First-principles data

We ran hybrid DFT (HSE06) on cubic PdFe₂ (space group Fd3̄m) (remark: doubtful) and found that its longitudinal sound speed in the polycrystalline material is 5.265 km s⁻¹, its transverse sound velocity v_t of the polycrystalline aggregate is 2.869 km s⁻¹ and its elastic Debye temperature θ_D is 400.7 K.

We ran DFT-PBEsol on Y2Tl2Te3S (space group Cm) and found that its longitudinal sound speed in the polycrystalline material is 3.118 km s⁻¹, its transverse sound velocity v_t of the polycrystalline aggregate is 1.803 km s⁻¹ and its elastic Debye temperature θ_D is 189.9 K.

When Sc4TiVCo6 (space group C2/m) is calculated with DFT-PBEsol, the longitudinal sound speed in the polycrystalline material is 5.573 km s⁻¹, the transverse sound velocity v_t of the polycrystalline aggregate is 2.613 km s⁻¹ and the elastic Debye temperature θ_D is 365.3 K.

We ran DFT-PBEsol on HfZr5Ga3O3 (space group Cm) and found that its longitudinal sound speed in the polycrystalline material is 5.254 km s⁻¹, its transverse sound velocity v_t of the polycrystalline aggregate is 2.537 km s⁻¹ and its elastic Debye temperature θ_D is 340.7 K.

We ran PET-OMat-S (machine-learned potential) on cubic Au₄ZrMg₃ (space group Im3̄m) and found that its longitudinal sound speed in the polycrystalline material is 3.364 km s⁻¹, its transverse sound velocity v_t of the polycrystalline aggregate is 1.540 km s⁻¹ and its elastic Debye temperature θ_D is 194.2 K.

When tetragonal Au₃V (space group I4/mmm) is calculated with DFT-PBEsol (remark: not the ground state), the longitudinal sound speed in the polycrystalline material is 3.732 km s⁻¹, the transverse sound velocity v_t of the polycrystalline aggregate is 1.674 km s⁻¹ and the elastic Debye temperature θ_D is 221.8 K.

We ran DFT-PBEsol on monoclinic Sn₂Sr₃BaS₈ (space group C2) and found that its longitudinal sound speed in the polycrystalline material is 3.666 km s⁻¹, its transverse sound velocity v_t of the polycrystalline aggregate is 2.045 km s⁻¹ and its elastic Debye temperature θ_D is 224.8 K.

When orthorhombic Pt₆Nb₂TaMg₃ (space group Cmmm) is calculated with DFT-PBEsol, the longitudinal sound speed in the polycrystalline material is 4.671 km s⁻¹, the transverse sound velocity v_t of the polycrystalline aggregate is 2.649 km s⁻¹ and the elastic Debye temperature θ_D is 350.6 K.

When monoclinic Zn₂CsRbAsP (space group C2/m) is calculated with DFT-PBEsol, the longitudinal sound speed in the polycrystalline material is 3.892 km s⁻¹, the transverse sound velocity v_t of the polycrystalline aggregate is 2.326 km s⁻¹ and the elastic Debye temperature θ_D is 253.7 K.

When YScS2 (space group P4/mmm) is calculated with DFT (LDA), the longitudinal sound speed in the polycrystalline material is 6.457 km s⁻¹, the transverse sound velocity v_t of the polycrystalline aggregate is 3.513 km s⁻¹ and the elastic Debye temperature θ_D is 441.5 K.

When orthorhombic ZnPd₂Ca₂ (space group Immm) is calculated with DFT-PBEsol, the longitudinal sound speed in the polycrystalline material is 4.375 km s⁻¹, the transverse sound velocity v_t of the polycrystalline aggregate is 2.268 km s⁻¹ and the elastic Debye temperature θ_D is 275.3 K.

We ran DFT-PBEsol on Mg6S3OSe2 (space group P1) and found that its longitudinal sound speed in the polycrystalline material is 5.594 km s⁻¹, its transverse sound velocity v_t of the polycrystalline aggregate is 2.626 km s⁻¹ and its elastic Debye temperature θ_D is 317.4 K.

When cubic IrRuNbMg (space group F4̄3m) is calculated with DFT (r2SCAN), the longitudinal sound speed in the polycrystalline material is 5.823 km s⁻¹, the transverse sound velocity v_t of the polycrystalline aggregate is 3.248 km s⁻¹ and the elastic Debye temperature θ_D is 434.5 K.

We ran SevenNet-l3i5 (machine-learned potential) on cubic PdPtHfMg (space group F4̄3m) and found that its longitudinal sound speed in the polycrystalline material is 3.825 km s⁻¹, its transverse sound velocity v_t of the polycrystalline aggregate is 1.435 km s⁻¹ and its elastic Debye temperature θ_D is 187.7 K.

We ran DFT-PBEsol on monoclinic Sr₅Te₂S₂Se (space group C2/m) and found that its longitudinal sound speed in the polycrystalline material is 4.190 km s⁻¹, its transverse sound velocity v_t of the polycrystalline aggregate is 2.458 km s⁻¹ and its elastic Debye temperature θ_D is 258.6 K.

When orthorhombic Al₄InAs₃P₂ (space group Imm2) is calculated with DFT-PBEsol, the longitudinal sound speed in the polycrystalline material is 5.814 km s⁻¹, the transverse sound velocity v_t of the polycrystalline aggregate is 3.214 km s⁻¹ and the elastic Debye temperature θ_D is 375.8 K.

We ran PET-OMAD-S (machine-learned potential) on cubic AlPtGe (space group F4̄3m) and found that its longitudinal sound speed in the polycrystalline material is 4.035 km s⁻¹, its transverse sound velocity v_t of the polycrystalline aggregate is 1.556 km s⁻¹ and its elastic Debye temperature θ_D is 203.5 K.

When Cs2KRhCl6 (space group Fm-3m) is calculated with PET-MAD-S 1.6 (machine-learned potential), the longitudinal sound speed in the polycrystalline material is 3.311 km s⁻¹, the transverse sound velocity v_t of the polycrystalline aggregate is 1.901 km s⁻¹ and the elastic Debye temperature θ_D is 202.2 K.

When monoclinic Al₅P₂As₃ (space group C2) is calculated with DFT-PBEsol, the longitudinal sound speed in the polycrystalline material is 6.462 km s⁻¹, the transverse sound velocity v_t of the polycrystalline aggregate is 3.617 km s⁻¹ and the elastic Debye temperature θ_D is 428.8 K.

When cubic Al₄As₃Bi (space group P4̄3m) is calculated with PET-OMAD-S (machine-learned potential), the longitudinal sound speed in the polycrystalline material is 4.675 km s⁻¹, the transverse sound velocity v_t of the polycrystalline aggregate is 2.577 km s⁻¹ and the elastic Debye temperature θ_D is 292.7 K.

We ran DFT-PBEsol on orthorhombic CuIr₂Sc₃ (space group Cmmm) and found that its longitudinal sound speed in the polycrystalline material is 4.837 km s⁻¹, its transverse sound velocity v_t of the polycrystalline aggregate is 2.497 km s⁻¹ and its elastic Debye temperature θ_D is 328.1 K.

We ran DFT (r2SCAN) on monoclinic PdNi₂Ti₂ (space group C2/m) (remark: doubtful: it relaxed to a cell whose proportions differ from the given one's by over 8%) and found that its longitudinal sound speed in the polycrystalline material is 5.278 km s⁻¹, its transverse sound velocity v_t of the polycrystalline aggregate is 2.261 km s⁻¹ and its elastic Debye temperature θ_D is 319.4 K.

We ran DFT-PBEsol on Ni5In (space group C2/m) and found that its longitudinal sound speed in the polycrystalline material is 5.447 km s⁻¹, its transverse sound velocity v_t of the polycrystalline aggregate is 2.701 km s⁻¹ and its elastic Debye temperature θ_D is 396.7 K.

When cubic TiMgF₆ (space group Fm3̄m) is calculated with PET-MAD-S 1.6+D3(BJ) (machine-learned potential), the longitudinal sound speed in the polycrystalline material is 7.216 km s⁻¹, the transverse sound velocity v_t of the polycrystalline aggregate is 4.036 km s⁻¹ and the elastic Debye temperature θ_D is 553.5 K.

We ran DFT-PBEsol on triclinic BiTlNa₂I₄Br₂ (space group P1) and found that its longitudinal sound speed in the polycrystalline material is 2.017 km s⁻¹, its transverse sound velocity v_t of the polycrystalline aggregate is 0.946 km s⁻¹ and its elastic Debye temperature θ_D is 94.10 K.

We ran DFT-PBEsol on orthorhombic LuLa₃S₄F₄ (space group Imm2) and found that its longitudinal sound speed in the polycrystalline material is 5.045 km s⁻¹, its transverse sound velocity v_t of the polycrystalline aggregate is 2.663 km s⁻¹ and its elastic Debye temperature θ_D is 337.5 K.

We ran DFT-PBEsol on orthorhombic WMo₄Ta (space group Amm2) and found that its longitudinal sound speed in the polycrystalline material is 5.816 km s⁻¹, its transverse sound velocity v_t of the polycrystalline aggregate is 3.106 km s⁻¹ and its elastic Debye temperature θ_D is 412.4 K.

We ran SG4 on triclinic GaScAg₂SSe₃ (space group P1) and found that its longitudinal sound speed in the polycrystalline material is 3.092 km s⁻¹, its transverse sound velocity v_t of the polycrystalline aggregate is 1.424 km s⁻¹ and its elastic Debye temperature θ_D is 165.1 K.

When orthorhombic PdNiCa (space group Imma) is calculated with DFT-PBEsol, the longitudinal sound speed in the polycrystalline material is 4.967 km s⁻¹, the transverse sound velocity v_t of the polycrystalline aggregate is 2.605 km s⁻¹ and the elastic Debye temperature θ_D is 340.6 K.

When Mg3Hf3Cu3ZnIn2 (space group Imm2) is calculated with DFT (r2SCAN), the longitudinal sound speed in the polycrystalline material is 4.239 km s⁻¹, the transverse sound velocity v_t of the polycrystalline aggregate is 2.243 km s⁻¹ and the elastic Debye temperature θ_D is 285.6 K.

When Al4PAsSb2 (space group Pmm2) is calculated with DFT-PBEsol, the longitudinal sound speed in the polycrystalline material is 5.403 km s⁻¹, the transverse sound velocity v_t of the polycrystalline aggregate is 3.004 km s⁻¹ and the elastic Debye temperature θ_D is 339.9 K.

When monoclinic Pd₃Pt₆ScY₂ (space group C2/m) is calculated with DFT-PBEsol, the longitudinal sound speed in the polycrystalline material is 4.472 km s⁻¹, the transverse sound velocity v_t of the polycrystalline aggregate is 2.317 km s⁻¹ and the elastic Debye temperature θ_D is 304.5 K.